Calculated properties

DD-PBE0 on HSE06 geometries gives the complex formed by a Fe-for-Ga substitution and the N self-interstitial in gallium mononitride (charge 0, spin 2, about Cs symmetry, nucleus: Ga with 4 N at 1.93 to 1.96 Å, 3.18 Å from the atom with the most spin, mean of 2 alike) (remark: the isotropic part lacks core polarization) an isotropic hyperfine parameter a(⁶⁹Ga) of 6.43 MHz and a b(⁶⁹Ga) (axial hf term, A∥ = a + 2b) of 0.97 MHz. r2SCAN on HSE06 geometries predicts that the complex formed by a Mg-for-Ga substitution and a Si-for-Ga substitution in β-gallia [C2/m] (charge +1, spin 1/2, on the Ga site with 4 O at a mean 1.84 Å and the Ga site with 6 O at a mean 2.00 Å, about C1 symmetry, nucleus: Ga with 4 O at 1.83 to 1.87 Å, 4.36 Å from the atom with the most spin) (remark: the isotropic part lacks core polarization; in a test radical the isotropic part was over 25% off the all-electron value) has an isotropic hyperfine parameter a(⁶⁹Ga) of -10.8 MHz and a b(⁶⁹Ga) (axial hf term, A∥ = a + 2b) of 1.45 MHz.